Q: What does ωB97M-V/SMD//B3LYP-D4 with no outer waters give for aqueous [Sr(C2H3O2)(OH)(H2O)6] (distorted capped square antiprismatic, singlet, ligand bound by 2 carboxyl O; ligand, in any protonation state: acetate)?
A: The Wiberg bond index (WBI) for Sr–O(carboxyl) is 0.06, the smallest Sr–O(water) Wiberg bond index (WBI) is 0.04 and the largest Sr–water Wiberg bond order is 0.05.